First-principles data

In2Pd4Mg3 in P-3m1 by r2SCAN => crystallographic density D_x 7.913 g/cm^3, mean nearest-neighbour distance 2.739 Å, unit cell dimension a 4.531 Å, unit-cell parameter c 8.595 Å, avg. NN distance at the In site (7 neighbors) 2.789 Å
ordered In0.6Al0.4Sb in I-4m2 by HSE06 => crystallographic density D_x 5.120 g/cm^3, mean nearest-neighbour distance 2.755 Å, unit cell dimension a 4.527 Å, unit-cell parameter c 31.89 Å, avg. NN distance at the Sb site (4 neighbors) 2.770 Å
Sn3GaCo4 in Pmmm by r2SCAN => crystallographic density D_x 9.539 g/cm^3, mean nearest-neighbour distance 2.604 Å, unit cell dimension a 3.085 Å, unit-cell edge length b 4.316 Å, unit-cell parameter c 8.650 Å, avg. distance from Sn to its 8 NNs 2.666 Å
ordered Ga0.5Al0.5Sb in Pmm2 by r2SCAN => crystallographic density D_x 4.844 g/cm^3, mean nearest-neighbour distance 2.661 Å, unit cell dimension a 4.357 Å, unit-cell edge length b 13.07 Å, unit-cell parameter c 6.143 Å, avg. NN distance at the Sb site (4 neighbors) 2.665 Å
CuCo4Nb3 in I4/mmm by r2SCAN => crystallographic density D_x 9.241 g/cm^3, mean nearest-neighbour distance 2.552 Å, unit cell dimension a 3.880 Å, unit-cell parameter c 13.80 Å, avg. NN distance at the Co site (14 neighbors) 2.761 Å
PdPtAl2 in P4/mmm by PBEsol => crystallographic density D_x 10.39 g/cm^3, mean nearest-neighbour distance 2.642 Å, unit cell dimension a 3.065 Å, unit-cell parameter c 6.047 Å, avg. NN distance at the Al site (12 neighbors) 2.777 Å
GaTl2La3 in P-3m1 by PBEsol => crystallographic density D_x 8.635 g/cm^3, mean nearest-neighbour distance 3.304 Å, unit cell dimension a 5.450 Å, unit-cell parameter c 6.692 Å, avg. NN distance at the Tl site (14 neighbors) 3.562 Å
Ba2TlCsBr6 in R3 by r2SCAN => crystallographic density D_x 3.986 g/cm^3, mean nearest-neighbour distance 3.252 Å, unit cell dimension a 8.567 Å, unit-cell parameter c 21.46 Å, avg. NN distance at the Cs site (6 neighbors) 3.677 Å
ordered Zn0.75Cd0.25S in Pm-3m by r2SCAN => crystallographic density D_x 5.213 g/cm^3, mean nearest-neighbour distance 2.591 Å, unit cell dimension a 5.182 Å, avg. distance from Cd to its 6 NNs 2.591 Å, avg. distance from Zn to its 6 NNs 2.591 Å
LaGeS in P4/nmm by r2SCAN => crystallographic density D_x 5.538 g/cm^3, mean nearest-neighbour distance 2.863 Å, unit cell dimension a 3.963 Å, unit-cell parameter c 9.302 Å, avg. NN distance at the La site (9 neighbors) 3.139 Å
IrTaHf2O8 in Cmm2 by r2SCAN => crystallographic density D_x 9.919 g/cm^3, mean nearest-neighbour distance 2.016 Å, unit cell dimension a 6.752 Å, unit-cell edge length b 6.769 Å, unit-cell parameter c 6.286 Å, avg. NN distance at the Ta site (6 neighbors) 1.990 Å
Fe3CoNi2Zn2N2 in Fmmm by r2SCAN => crystallographic density D_x 7.783 g/cm^3, mean nearest-neighbour distance 2.037 Å, unit cell dimension a 7.511 Å, unit-cell edge length b 7.527 Å, unit-cell parameter c 7.588 Å, avg. distance from Fe to its 2 NNs 1.883 Å
FrAgCu2TeSe in Cm, 1 + 1 superlattice by r2SCAN => crystallographic density D_x 5.310 g/cm^3, mean nearest-neighbour distance 2.594 Å, unit cell dimension a 9.979 Å, unit-cell edge length b 5.331 Å, unit-cell parameter c 7.814 Å, lattice angle β of the conventional cell 91.06 °
AlIr2HfCa in I-4m2 by r2SCAN => crystallographic density D_x 10.48 g/cm^3, mean nearest-neighbour distance 2.716 Å, unit cell dimension a 4.193 Å, unit-cell parameter c 11.36 Å, avg. NN distance at the Hf site (4 neighbors) 2.612 Å
SnSbSe3 in R-3 by rVV10 => crystallographic density D_x 5.390 g/cm^3, mean nearest-neighbour distance 2.681 Å, unit cell dimension a 7.098 Å, unit-cell parameter c 20.23 Å, avg. NN distance at the Sn site (4 neighbors) 2.662 Å
RuIrO4 in Cmmm, (1,1) superlattice by r2SCAN => crystallographic density D_x 9.417 g/cm^3, mean nearest-neighbour distance 1.948 Å, unit cell dimension a 6.336 Å, unit-cell edge length b 6.340 Å, unit-cell parameter c 3.137 Å, avg. distance from Ru to its 6 NNs 1.971 Å
ordered NaBeAs0.25P0.75 in I4mm by r2SCAN => crystallographic density D_x 2.544 g/cm^3, mean nearest-neighbour distance 2.471 Å, unit cell dimension a 5.363 Å, unit-cell parameter c 13.43 Å, avg. distance from P to its 4 NNs 2.261 Å, avg. distance from As to its 4 NNs 2.350 Å
KLiBe2P2 in P-3m1 by r2SCAN => crystallographic density D_x 2.034 g/cm^3, mean nearest-neighbour distance 2.430 Å, unit cell dimension a 3.682 Å, unit-cell parameter c 8.764 Å, avg. NN distance at the P site (3 neighbors) 2.127 Å
TiY3N4 in Cmmm by r2SCAN => crystallographic density D_x 5.841 g/cm^3, mean nearest-neighbour distance 2.301 Å, unit cell dimension a 6.700 Å, unit-cell edge length b 9.417 Å, unit-cell parameter c 3.340 Å, avg. NN distance at the Ti site (6 neighbors) 2.259 Å
Au2Ag2Sr in I4/mmm by r2SCAN => crystallographic density D_x 10.22 g/cm^3, mean nearest-neighbour distance 2.860 Å, unit cell dimension a 4.181 Å, unit-cell parameter c 12.96 Å, avg. NN distance at the Au site (5 neighbors) 2.794 Å
ZnAg2La in R-3m by r2SCAN => crystallographic density D_x 7.707 g/cm^3, mean nearest-neighbour distance 2.833 Å, unit cell dimension a 4.620 Å, unit-cell parameter c 14.69 Å, avg. NN distance at the La site (14 neighbors) 3.373 Å
RuCa2N2 in I4/mmm by r2SCAN => crystallographic density D_x 4.338 g/cm^3, mean nearest-neighbour distance 2.092 Å, unit cell dimension a 3.617 Å, unit-cell parameter c 12.24 Å, avg. NN distance at the Ca site (5 neighbors) 2.543 Å
CaCuAl in P4/nmm by r2SCAN => crystallographic density D_x 3.498 g/cm^3, mean nearest-neighbour distance 2.714 Å, unit cell dimension a 4.179 Å, unit-cell parameter c 7.102 Å, avg. NN distance at the Cu site (4 neighbors) 2.504 Å
GaCu4Zr in F-43m by r2SCAN => crystallographic density D_x 8.363 g/cm^3, mean nearest-neighbour distance 2.582 Å, unit cell dimension a 6.908 Å, avg. distance from Cu to its 6 NNs 2.442 Å
Cu3Ge in P6_3/mmc by r2SCAN => crystallographic density D_x 8.825 g/cm^3, mean nearest-neighbour distance 2.569 Å, unit cell dimension a 5.239 Å, unit-cell parameter c 4.168 Å, closest interatomic contact involving copper 2.563 Å; vs measured: a = 4.169, c = 7.499 Å (D0_18, phase stable above 636 C)
ordered LiGa0.5Al0.5SeS in C2 by HSE06 => crystallographic density D_x 3.253 g/cm^3, mean nearest-neighbour distance 2.345 Å, unit cell dimension a 12.93 Å, unit-cell edge length b 5.382 Å, unit-cell parameter c 5.359 Å, lattice angle β of the conventional cell 114.4 °
TaZr2Ge6 in C222 by r2SCAN => crystallographic density D_x 8.514 g/cm^3, mean nearest-neighbour distance 2.715 Å, unit cell dimension a 5.068 Å, unit-cell edge length b 8.836 Å, unit-cell parameter c 6.961 Å, avg. NN distance at the Zr site (10 neighbors) 2.870 Å
ZrBaN2 in I-42d by r2SCAN => crystallographic density D_x 5.481 g/cm^3, mean nearest-neighbour distance 2.250 Å, unit cell dimension a 6.006 Å, unit-cell parameter c 8.621 Å, avg. NN distance at the Zr site (4 neighbors) 2.079 Å
ScBaO2F in P4/mmm by r2SCAN => crystallographic density D_x 5.370 g/cm^3, mean nearest-neighbour distance 2.253 Å, unit cell dimension a 4.164 Å, unit-cell parameter c 4.160 Å, avg. NN distance at the O site (2 neighbors) 2.082 Å
RhMo in P-6m2 by r2SCAN => crystallographic density D_x 11.32 g/cm^3, mean nearest-neighbour distance 2.724 Å, unit cell dimension a 2.762 Å, unit-cell parameter c 4.417 Å, avg. NN distance at the Mo site (12 neighbors) 2.743 Å
HgRb2Se in Fm-3m by HSE06 => crystallographic density D_x 5.133 g/cm^3, mean nearest-neighbour distance 3.617 Å, unit cell dimension a 8.354 Å, avg. NN distance at the Rb site (8 neighbors) 3.617 Å
AlTi2 in I4/mcm by r2SCAN => crystallographic density D_x 3.984 g/cm^3, mean nearest-neighbour distance 2.615 Å, unit cell dimension a 6.367 Å, unit-cell parameter c 5.047 Å, avg. NN distance at the Ti site (5 neighbors) 2.724 Å